Calculated properties

r²SCAN run on AlNb₃O₆ (R3̄c) finished: mean atomic volume = 11 Å³ per atom
r²SCAN run on Sr2GeO4 (I4/mmm) finished: mean atomic volume = 13 Å³ per atom
r²SCAN run on zinc-blende GeC (F-43m) finished: mean atomic volume = 12 Å³ per atom
r2SCAN+rVV10 run on AgNbSiS₄ (Amm2) finished: mean atomic volume = 20 Å³ per atom
revTPSS run on HfIrSi (Pnma) finished: mean atomic volume = 15 Å³ per atom
r2SCAN+rVV10 run on CrMnAsF (P4₂/nmc) finished: mean atomic volume = 15 Å³ per atom
r²SCAN run on Ta₇C (C2/m) finished: mean atomic volume = 17 Å³ per atom
r²SCAN run on TiTaNb₄Mn₉Sn₅ (I4̄) finished: mean atomic volume = 17 Å³ per atom
r²SCAN run on Zn2MoO5 (P212121) finished: mean atomic volume = 14 Å³ per atom
r2SCAN+rVV10 run on HgP₂ (P6₃/mmc) finished: mean atomic volume = 22 Å³ per atom
r²SCAN run on TiV₃S₄ (P3̄m1) finished: mean atomic volume = 16 Å³ per atom
r²SCAN run on LiAu₃Al₅ (Imm2) finished: mean atomic volume = 18 Å³ per atom